First-principles data

| Compound | Space group | System | Functional | Remark | Result |
|---|---|---|---|---|---|
| WPt3 | P6_3/mmc | - | PBEsol | - | density of electronic states g(E) within roughly 0.4 eV on either side of the Fermi level 0.614 states/eV per atom |
| Rb4IrO4(100) surface | I4/m | 12.2 Å thick film | PBEsol | not the ground state | total magnetic moment per atom 0.33 Bohr magnetons per atom |
| La2Ni9Si | Cmmm | neutral vacancy on the La sublattice, 36-atom simulation cell | rVV10 | - | density of electronic states g(E) within roughly 0.4 eV on either side of the Fermi level 1.152 states/eV per atom |
| HfZrNb2Sn2 | I4mm | - | r2SCAN | - | length of lattice vector a 4.046 angstrom; cell length c 15.43 angstrom; D_calc 9.110 g/cm³; average distance from each atom to its closest neighbor 2.893 angstrom; min. internuclear distance 2.861 angstrom |
| YSi2 | P6/mmm | (10-11) surface, 15.7 Å film | PBEsol | - | surface energy per unit area 0.76 J/m2 |
| Hf4GePN2 | P-6m2 | - | HSE06 | - | calculated E_gap 0.00 eV |
| EuCd2Sb2 | P-3m1 | (10-11) surface, 10.7 Å film | r2SCAN | - | ionization potential 3.51 eV |
| Bi4V2O11 | P-1 | neutral vanadium-on-Bi antisite defect (site 2 of 2), 34-atom simulation cell | r2SCAN+D3(BJ) | - | calculated largest gap near EF 1.332 eV; calculated electronic gap between occupied and empty levels 1.332 eV |